{"compound": "ordered Hf0.5Zr0.5O2", "space_group": "Pc, No. 7", "system": "complex of magnesium substituting for hafnium and titanium substituting for hafnium (MgHf–TiHf), chemically ordered alloy, most stable configuration at every charge state", "method": "DFT-r2SCAN", "remark": "the pair may not be bound; its two charges lie on unlike sites or axes; not checked against measurements", "(2−/3−) triple acceptor level above the valence band [eV]": 3.68, "d(E_T − E_V)/dp, -2/-3 level [meV/GPa]": 24, "rate of change with pressure of E_C − E_T for the (-2/-3) level [meV/GPa]": -11}
{"compound": "HfSiO4", "space_group": "I41/amd, No. 141", "system": "iron substituting for hafnium (FeHf), total magnetic moment 7 μB for q = +1 and 6 μB for q = 0, metastable configuration at q = +1", "method": "DFT-HSE06", "remark": "the spin is unsure", "(+/0) donor level above the valence band [eV]": 0.22, "(+/0) donor level below the conduction band [eV]": 7.02}
{"compound": "rock-salt PbS", "system": "interstitial tungsten atom (W_i)", "method": "DFT-HSE06", "remark": "a lower state may be missing; spin-orbit coupling matters here, and is left out; less sure for a partly filled d or f shell; this method missed its lab check", "(4+/3+) transition level above the valence band [eV]": 0.72, "(4+/3+) transition level below the conduction band [eV]": 0.08}
{"compound": "single CH-for-Se substitution in freestanding 1L GaSe", "method": "dielectric-dependent range-separated hybrid r2SCAN", "remark": "such values missed their lab check", "(+/0) donor level above the valence band [eV]": 0.66, "(+/0) donor level below the conduction band [eV]": 3.08, "CTL (+1/0) w.r.t. vacuum [eV]": -6.13, "(0/−) acceptor level above the valence band [eV]": 1.16, "(0/−) acceptor level below the conduction band [eV]": 2.58, "CTL (0/-1) w.r.t. vacuum [eV]": -5.63}
{"compound": "zinc-blende GaAs", "system": "complex of tin substituting for gallium and an arsenic vacancy (SnGa–VAs), net magnetization 0 μB (q = +2), 1 μB (q = +1)", "method": "HISS", "remark": "one charge is never the lowest (negative U); this method missed its lab check", "(2+/+) double donor level above the valence band [eV]": 0.96, "(2+/+) double donor level below the conduction band [eV]": 0.76}
{"compound": "diamond-cubic Ge", "space_group": "Fd-3m, No. 227", "system": "complex of substitutional silicon and an interstitial fluorine atom (Si_Ge–F_i), energetically preferred configuration in each charge state", "method": "DFT-r2SCAN", "remark": "one charge would lose its carrier to a band", "(+/−) transition level above the valence band [eV]": -0.04, "d(E_T − E_V)/dp, +1/-1 level [meV/GPa]": -35, "rate of change with pressure of E_C − E_T for the (+1/-1) level [meV/GPa]": 82}
{"compound": "B-Ta2O5", "space_group": "C2/c", "system": "Fe on Ta's site", "method": "DD-RSH-CAM", "remark": "less sure for a partly filled d or f shell; this method missed its lab check", "(+/−) transition level above the valence band [eV]": 1.54, "(+/−) transition level below the conduction band [eV]": 4.10, "(−/2−) double acceptor level above the valence band [eV]": 2.08, "(−/2−) double acceptor level below the conduction band [eV]": 3.56, "(2−/3−) triple acceptor level above the valence band [eV]": 4.79, "(2−/3−) triple acceptor level below the conduction band [eV]": 0.86}
{"compound": "monoclinic ZrO2", "space_group": "P21/c, No. 14", "system": "complex of yttrium substituting for zirconium and an oxygen vacancy (YZr–VO), energetically preferred configuration in each charge state", "method": "DD-r2SCAN", "remark": "its two charges lie on unlike sites or axes; not checked against measurements", "(+/0) donor level above the valence band [eV]": 4.20, "d(E_T − E_V)/dp, +1/0 level [meV/GPa]": 0, "rate of change with pressure of E_C − E_T for the (+1/0) level [meV/GPa]": 2}
{"compound": "cubic La2O3", "system": "interstitial palladium atom (Pd_i)", "method": "G0W0@r2SCAN + r2SCAN relaxation energies", "remark": "a lower state may be missing; the guest may have taken a host atom's site; less sure for a partly filled d or f shell; r2SCAN misplaces the host's 4f levels; the host's gap may be too narrow; not converged with the cell's size; not checked against measurements", "(0/2−) transition level above the valence band [eV]": 4.41}
{"compound": "Pd adatom on freestanding monolayer 1T-ZrSe2", "method": "DFT-HSE06", "remark": "depends on the cell's size; the defect holds the carrier little better than the perfect sheet does; the carrier is lower when delocalised; one charge is never the lowest in HSE06 (negative U); such values missed their lab check", "(+/0) donor level above the valence band [eV]": -0.39, "(+/0) donor level below the conduction band [eV]": 1.60, "CTL (+1/0) w.r.t. vacuum [eV]": -6.57}
{"compound": "3C-SiC", "space_group": "F-43m", "system": "Co on Si's site, net spin 3 μB at charge 0 and 4 μB at charge -1, in a metastable form at charge 0", "method": "DFT-r2SCAN", "remark": "a lower electronic state was found; the spin is unsure; this method missed its lab check", "(0/−) acceptor level above the valence band [eV]": 0.91, "(0/−) acceptor level below the conduction band [eV]": 0.82}
{"compound": "an extra Ag atom in amorphous SiBCN with 8% H", "system": "mean over cells' lowest sites", "method": "HSE06 on r2SCAN geometries", "remark": "not checked against measurements; the glass is a bond-switching model; the guest binds to a flaw of the glass in some cells; a charge between them is left out, as it didn't stay on the guest", "(+/−) transition level above the valence band [eV]": 1.70}
{"compound": "Ga7AlAs8", "space_group": "F-43m", "system": "interstitial Li, an ordered alloy", "method": "DD-RSH-CAM + a hydrogenic model with r2SCAN's band mass", "remark": "a lower state may be missing; spin-orbit coupling matters here, and is left out; this method missed its lab check", "(+/0) donor level above the valence band [eV]": 1.71, "(+/0) donor level below the conduction band [eV]": 0.00}
{"compound": "Mg3CdTe4", "space_group": "P-43m", "system": "Ti on Cd's site, an ordered alloy", "method": "G0W0@r2SCAN + r2SCAN+rVV10 relaxation energies", "remark": "spin-orbit coupling matters here, and is left out; less sure for a partly filled d or f shell; the host's gap may be too narrow; not converged with the cell's size; not checked against measurements", "(2+/+) double donor level above the valence band [eV]": 0.85}
{"compound": "wurtzite GaN", "system": "complex of arsenic substituting for nitrogen and a nitrogen self-interstitial (As_N–N_i), net magnetization 1 μB (q = 0), 0 μB (q = -1)", "method": "DFT-r2SCAN", "remark": "the pair isn't bound at some charges; this method missed its lab check", "(0/−) acceptor level above the valence band [eV]": 2.24, "(0/−) acceptor level below the conduction band [eV]": 0.13}
{"compound": "zinc-blende ZnSe", "space_group": "F-43m, No. 216", "system": "zinc vacancy (VZn), energetically preferred configuration in each charge state", "method": "HSEsol", "remark": "not checked against measurements", "(−/2−) double acceptor level above the valence band [eV]": 0.63, "d(E_T − E_V)/dp, -1/-2 level [meV/GPa]": -4, "rate of change with pressure of E_C − E_T for the (-1/-2) level [meV/GPa]": 71}
{"compound": "m-HfO2", "system": "complex of yttrium substituting for hafnium and an interstitial hydrogen atom (Y_Hf–H_i), total magnetic moment 1 μB for q = -1 and 0 μB for q = -2, metastable configuration at q = -1", "method": "DFT-HSE06", "remark": "one charge is never the lowest (negative U); the pair isn't bound at some charges", "(−/2−) double acceptor level above the valence band [eV]": 2.81, "(−/2−) double acceptor level below the conduction band [eV]": 2.91}
{"compound": "zircon-type ZrSiO4", "system": "interstitial tantalum atom (Ta_i)", "method": "DD-RSH-CAM", "remark": "a lower state may be missing; spin-orbit coupling matters here, and is left out; less sure for a partly filled d or f shell; a charge may not be stable; the carriers may be the host's own; this method missed its lab check", "(3−/5−) transition level above the valence band [eV]": 7.85, "(3−/5−) transition level below the conduction band [eV]": 0.15}
{"compound": "Si2CN4", "space_group": "Aea2, No. 41", "system": "interstitial palladium atom (Pd_i)", "method": "DD-RSH-CAM", "remark": "a lower state may be missing; less sure for a partly filled d or f shell; a charge may not be stable; this method missed its lab check", "(0/−) acceptor level above the valence band [eV]": 5.44, "(0/−) acceptor level below the conduction band [eV]": 2.02, "(−/2−) double acceptor level above the valence band [eV]": 5.65, "(−/2−) double acceptor level below the conduction band [eV]": 1.81}
{"compound": "CuAu-type In0.5Ga0.5As", "system": "complex of sulfur substituting for arsenic and an interstitial hydrogen atom (S_As–H_i), chemically ordered alloy, most stable configuration at every charge state", "method": "DD-r2SCAN", "remark": "the pair may not be bound; not checked against measurements", "(2+/0) transition level above the valence band [eV]": 0.23, "d(E_T − E_V)/dp, +2/0 level [meV/GPa]": -31, "rate of change with pressure of E_C − E_T for the (+2/0) level [meV/GPa]": 130}
{"compound": "rhombohedral YOF", "space_group": "R-3m, No. 166", "system": "carbon substituting for yttrium (CY)", "method": "DFT-HSE06", "remark": "the host's gap may be too narrow; this method missed its lab check", "(3−/4−) transition level above the valence band [eV]": 5.58, "(3−/4−) transition level below the conduction band [eV]": 1.06}
{"compound": "rutile MgF2", "space_group": "P42/mnm, No. 136", "system": "interstitial ruthenium atom (Ru_i)", "method": "DD-RSH-CAM", "remark": "a lower state may be missing; less sure for a partly filled d or f shell; the host's gap may be too wide; this method missed its lab check", "(0/2−) transition level above the valence band [eV]": 12.15, "(0/2−) transition level below the conduction band [eV]": 2.06}
{"compound": "Si2N2O", "space_group": "Cmc21", "system": "C on N's site next to a vacancy of O, in its lowest form at each charge", "method": "DFT-HSE06", "remark": "not checked against measurements", "(+/0) donor level above the valence band [eV]": 1.93, "d(E_T − E_V)/dp, +1/0 level [meV/GPa]": -85, "rate of change with pressure of E_C − E_T for the (+1/0) level [meV/GPa]": 142}
{"compound": "InAlP2", "space_group": "P-4m2", "system": "C on Al's site", "method": "r2SCAN with HSE06 band edges", "remark": "this method missed its lab check", "(+/0) donor level above the valence band [eV]": 1.25, "(+/0) donor level below the conduction band [eV]": 1.02, "(0/−) acceptor level above the valence band [eV]": 1.54, "(0/−) acceptor level below the conduction band [eV]": 0.73}
{"compound": "c-BN", "system": "interstitial manganese atom (Mn_i)", "method": "DFT-HSE06", "remark": "a lower state may be missing; less sure for a partly filled d or f shell; a charge may not be stable; the host's gap may be too narrow; this method missed its lab check", "(+/0) donor level above the valence band [eV]": 4.77, "(+/0) donor level below the conduction band [eV]": 1.02, "(0/−) acceptor level above the valence band [eV]": 4.99, "(0/−) acceptor level below the conduction band [eV]": 0.80}
{"compound": "extra Au atom in OSG (SiCOH) with a methyl group on every Si", "system": "cell average, taking the minimum-energy configuration from each cell", "method": "r2SCAN+rVV10 on r2SCAN geometries", "remark": "not checked against measurements; the glass is a bond-switching model", "(+/0) donor level above the valence band [eV]": 2.48, "(0/−) acceptor level above the valence band [eV]": 3.18}
{"compound": "orthorhombic perovskite ZrPbO3", "space_group": "Pbam, No. 55", "system": "silver substituting for zirconium (AgZr)", "method": "r2SCAN with HSE06 band edges", "remark": "less sure for a partly filled d or f shell; the carriers may be the host's own; a charge may not be stable; the host's gap is unsure", "(+/0) donor level above the valence band [eV]": 0.41, "(+/0) donor level below the conduction band [eV]": 3.44}
{"compound": "cubic Sc2O3", "system": "interstitial tantalum atom (Ta_i)", "method": "DFT-HSE06", "remark": "a lower state may be missing; spin-orbit coupling matters here, and is left out; less sure for a partly filled d or f shell; an unsure finite-size correction; the host's gap may be too narrow; this method missed its lab check", "(5+/4+) transition level above the valence band [eV]": 2.73, "(5+/4+) transition level below the conduction band [eV]": 2.98}
{"compound": "Ge4Se3S", "space_group": "P-1", "system": "Y on Ge's site, an ordered alloy, on the 2i site with 1 S + 2 Se neighbours at a mean 2.53 Å", "method": "HSE06 + a hydrogenic model with r2SCAN's band mass", "remark": "this method missed its lab check", "(+/0) donor level above the valence band [eV]": 1.45, "(+/0) donor level below the conduction band [eV]": 0.01}
{"compound": "quartz-type GeO2", "system": "silver substituting for germanium (AgGe)", "method": "DD-RSH-CAM", "remark": "not converged with the cell's size; less sure for a partly filled d or f shell; a charge may not be stable; the host's gap may be too wide", "(2+/+) double donor level above the valence band [eV]": 4.01, "(2+/+) double donor level below the conduction band [eV]": 4.37}
{"compound": "β-Ga2O3", "space_group": "C2/m", "system": "P on O's site, on the O site with 4 Ga neighbours at a mean 2.01 Å, net spin 0 μB at charge +5 and 1 μB at charge +4", "method": "DFT-r2SCAN", "remark": "it has rearranged away from the named sites; the same atoms are lower as another defect; one charge is never the lowest (negative U); an unsure charge correction; this method missed its lab check", "(5+/4+) transition level above the valence band [eV]": 1.88, "(5+/4+) transition level below the conduction band [eV]": 1.14}
{"compound": "theta-Al2O3", "system": "aluminum vacancy (VAl), at the Al site with 4 O neighbors (average distance 1.77 Å), spin moment 2 μB in the -1 charge state and 1 μB in the -2 charge state, with the -2 charge state in a metastable structure", "method": "DFT-r2SCAN", "remark": "this method missed its lab check", "(−/2−) double acceptor level above the valence band [eV]": 1.52, "(−/2−) double acceptor level below the conduction band [eV]": 4.05}